First-principles data

compound & space group & system & theory & remark & result \\
\hline
amorphous InGaZnO4 & - & O atom (bonded to 3 In and 1 Zn; 3.54 Å from the defect) at an O vacancy holding one H (charge +1; as H on metal; the missing O was bonded to 1 In, 1 Ga and 1 Zn; nearest metals Zn at 1.9 Å, Ga at 2.0 Å, In at 2.2 Å, Ga at 2.6 Å and Ga at 2.9 Å) & r2SCAN & not checked against measurements; a learned potential made the glass; without the cell's charged background, about 0.2 eV higher per unit of positive charge; with the core hole its sign may differ & initial-state contribution to the O 1s binding energy shift from the average over O atoms in the defect-free film -0.39 eV; defect-induced initial-state shift in the O 1s binding energy of the same atom 0.09 eV \\
noncrystalline SiO$_2$ surface with 4.1 OH per 100 Å² & - & etch step (*O)SiF3 + H2(g) → *OH + SiHF3(g) (H2 breaking the last Si-O back bond; once the site has reacted with 2 HF), Si center with bond distances of 1.56, 1.57 and 1.57 Å to F and 1.60 Å to O before reaction, 1.60 Å bond cleaved, 1.45 nm² simulation cell & HSE06-D3(BJ)//r2SCAN+rVV10 & not checked against measurements; one patch of a glass that a learned potential made; one site of one small amorphous model; the surface is metastable, as it has a lower form & reactant adsorption energy (negative if bound) -0.10 eV; reaction energy from separated reactants to separated products 1.20 eV; ΔE$_{rxn}$ (separated reactants → separated products, best site found) 1.02 eV; reaction energy from separated reactants to adsorbed products 0.77 eV \\
fluorinated α-Al$_2$O$_3$(0001) with 15.3 F/nm² & - & reaction Al* + 3 F* + 3 HI(g) → Al vacancy + AlI3(g) + 3 HF(g) at a top Al atom (originally bonded to 3 O and 3 F), surface area of 1.37 nm² per cell & r2SCAN+rVV10 & this method missed its lab check on which materials etch & overall ΔE per removed atom 5.81 eV \\
TiN & Fm-3m & free-standing 2.99 nm thick (110) film, 20 atomic layers & r2SCAN & this method missed its lab check on elements' work functions & work function 3.00 eV \\
anatase TiO$_2$ & I4$_1$/amd, no. 141 & titanium-site antimony & DD-RSH-CAM & - & distance between Sb and its nearest neighbor O in the +1 charge state 1.96 angstrom; Sb dopant offset from the lattice site at q = +1 0.00 angstrom; distance between Sb and its nearest neighbor O in the -1 charge state 2.11 angstrom; Sb dopant offset from the lattice site at q = -1 0.00 angstrom \\
amorphous In-Ga-Zn oxide (In:Ga:Zn = 5:1:3) & - & O atom (bonded to 4 In; 2.92 Å from the defect) at an O vacancy holding one H (charge -1; as H on metal; the missing O was bonded to 2 In, 1 Ga and 1 Zn; nearest metals Ga at 2.0 Å, In at 2.2 Å, In at 2.2 Å, Zn at 2.3 Å and In at 3.4 Å) & r2SCAN & not checked against measurements; a learned potential made the glass; it may ionize in a larger cell; metals trap two of the electrons, and in HSE06 such forms are almost never as stable as charge +1; without the cell's charged background, about 0.2 eV higher per unit of positive charge; with the core hole its sign may differ & initial-state contribution to the O 1s binding energy shift from the average over O atoms in the defect-free film -0.28 eV; defect-induced initial-state shift in the O 1s binding energy of the same atom -0.05 eV \\
bilayer of GaSe-type In2SSe (Se-In-In-S from the bottom) on InSe in AbbA CaaC stacking & - & anion positions in capital letters, lowest plane first, strained to remove the lattice mismatch & HSE06 on r2SCAN+rVV10 geometries & not checked against measurements & E$_{VBM}$ − E$_{vac}$ (top-side vacuum, k at 0.19 of Γ→K) -6.411 eV; layer 1 character of the valence-band maximum (bottom layer = 1) 50 %; layer 2 character of the valence-band maximum (bottom layer = 1) 50 %; CBM energy at the Γ point referenced to the top-surface vacuum level -4.470 eV; share of the CBM partial charge density in layer 1 from the bottom 35 %; share of the CBM partial charge density in layer 2 from the bottom 65 % \\
a regular Si-Si bond near the interface of Si4O5N2 on Si(001) & - & 1.0 Å into the Si from interface 1 & HSE06 & one site in one model; one charge is only metastable; this method missed its lab check & trap energy E$_T$ − E$_V$ for the +2/0 transition, referenced to the Si valence band -0.66 eV \\
Ru self-interstitial atom diffusing along the Σ5 (310) symmetric [001] tilt grain boundary in RuAl with the CsCl structure & - & - & RPBE & not checked against measurements; may depend on the cell's width & activation energy for migration along [001] 0.44 eV; activation energy for migration along [1-30] 0.99 eV; migration barrier along the easiest direction, referenced to bulk 0.38 eV; migration barrier in the easiest direction minus the bulk's, plus the segregation energy -3.04 eV \\
amorphous In-Ga-Zn-O (In:Ga:Zn = 2:1:1) & - & In atom (bonded to 5 O; 3.42 Å from the defect) at an O vacancy (charge +2; the missing O was bonded to 2 In and 1 Ga; nearest metals In at 2.2 Å, Ga at 2.9 Å, Zn at 3.2 Å, In at 3.4 Å and Ga at 3.8 Å) & HSE06 on r2SCAN geometries & such values missed their lab check, which had only other elements; a learned potential made the glass & QCC C_Q for In-115 -406 MHz \\
zirconium nitride ZrN & Fm-3m, no. 225 & sheared along [110] on (001), cell otherwise free to relax & RPBE & the same calculation in r2SCAN missed its lab check & theoretical shear strength at the first true-stress peak 26.8 GPa \\
an extra Li atom in borosilicate glass with four B to 15 Si & - & charge +1, Fermi level at mid-gap, mean over cells' lowest sites & r2SCAN & not checked against measurements; the glass is a bond-switching model & solution energy referenced to bulk Li -1.66 eV; solution energy relative to a free Li atom -3.23 eV \\